First-principles data

Ca2Cu4GaZn3 (space group No. 115) by r²SCAN => size of the Ga NMR quadrupolar coupling C_Q 9.00 MHz, highest zero-field quadrupole resonance frequency of the Ga nuclei 4.50 MHz
ScY6Zn2 (space group No. 12) by r²SCAN => size of the Zn NMR quadrupolar coupling C_Q 2.27 MHz, highest zero-field quadrupole resonance frequency of the Zn nuclei 0.599 MHz
AgAuIn3PtY3 (space group No. 174) by r²SCAN => size of the In NMR quadrupolar coupling C_Q 151 MHz, highest zero-field quadrupole resonance frequency of the In nuclei 25.0 MHz
Al2GeLa6 (space group No. 189) by r²SCAN => size of the Ge NMR quadrupolar coupling C_Q 11.1 MHz, highest zero-field quadrupole resonance frequency of the Ge nuclei 1.85 MHz
SrGaIrO5 (space group C2/c) by r²SCAN => size of the Ga NMR quadrupolar coupling C_Q 19.7 MHz, highest zero-field quadrupole resonance frequency of the Ga nuclei 10.2 MHz
La2Pt2ScZr (space group No. 72) by r²SCAN => size of the Sc NMR quadrupolar coupling C_Q 11.5 MHz, highest zero-field quadrupole resonance frequency of the Sc nuclei 2.46 MHz, electric field gradient V_zz at Zr 4.84 ×10²¹ V/m², Zr-site field-gradient asymmetry parameter 0.10, size of the Zr NMR quadrupolar coupling C_Q 20.6 MHz, highest zero-field quadrupole resonance frequency of the Zr nuclei 6.17 MHz
Bi2Cs2LuNa (space group No. 72) by r2SCAN+rVV10 => size of the Na NMR quadrupolar coupling C_Q 1.74 MHz, highest zero-field quadrupole resonance frequency of the Na nuclei 0.992 MHz, electric field gradient V_zz at Lu -9.69 ×10²¹ V/m², Lu-site field-gradient asymmetry parameter 0.43, size of the Lu NMR quadrupolar coupling C_Q 818 MHz, highest zero-field quadrupole resonance frequency of the Lu nuclei 172 MHz
KN3UZn (space group No. 11) by r²SCAN => size of the Zn NMR quadrupolar coupling C_Q 29.6 MHz, highest zero-field quadrupole resonance frequency of the Zn nuclei 8.54 MHz, electric field gradient V_zz at U 72.7 ×10²¹ V/m², U-site field-gradient asymmetry parameter 0.48
Ge4Ir3La2Mn (space group No. 115) by r²SCAN => size of the Mn NMR quadrupolar coupling C_Q 6.09 MHz, highest zero-field quadrupole resonance frequency of the Mn nuclei 1.63 MHz
Pd2Te6Ti (space group No. 12) by r2SCAN+rVV10 => size of the Ti NMR quadrupolar coupling C_Q 9.38 MHz, highest zero-field quadrupole resonance frequency of the Ti nuclei 1.94 MHz
Cu2K2O6Te (space group No. 12) by r2SCAN+U => size of the Cu NMR quadrupolar coupling C_Q 81.4 MHz, highest zero-field quadrupole resonance frequency of the Cu nuclei 40.9 MHz, electric field gradient V_zz at Te 11.6 ×10²¹ V/m², Te-site field-gradient asymmetry parameter 0.54
CsMg3P3Zn (space group No. 25) by r²SCAN => size of the Zn NMR quadrupolar coupling C_Q 25.7 MHz, highest zero-field quadrupole resonance frequency of the Zn nuclei 7.65 MHz
RbTl2LaI6 (space group R3) by r2SCAN+rVV10 => size of the La NMR quadrupolar coupling C_Q 4.08 MHz, highest zero-field quadrupole resonance frequency of the La nuclei 0.875 MHz
NaGaUCl6 (space group P-31c) by r2SCAN+U => size of the Ga NMR quadrupolar coupling C_Q 0.538 MHz, highest zero-field quadrupole resonance frequency of the Ga nuclei 0.269 MHz, electric field gradient V_zz at Cl 4.35 ×10²¹ V/m², Cl-site field-gradient asymmetry parameter 0.76, size of the Cl NMR quadrupolar coupling C_Q 8.60 MHz, highest zero-field quadrupole resonance frequency of the Cl nuclei 4.70 MHz
LaMg3Zn3 (space group No. 176) by r²SCAN => size of the Mg NMR quadrupolar coupling C_Q 2.80 MHz, highest zero-field quadrupole resonance frequency of the Mg nuclei 0.795 MHz, electric field gradient V_zz at Zn 4.63 ×10²¹ V/m², Zn-site field-gradient asymmetry parameter 0.24, size of the Zn NMR quadrupolar coupling C_Q 13.7 MHz, highest zero-field quadrupole resonance frequency of the Zn nuclei 4.06 MHz
dichromium nitride (space group No. 60) by r²SCAN => size of the N NMR quadrupolar coupling C_Q 0.392 MHz, highest zero-field quadrupole resonance frequency of the N nuclei 0.347 MHz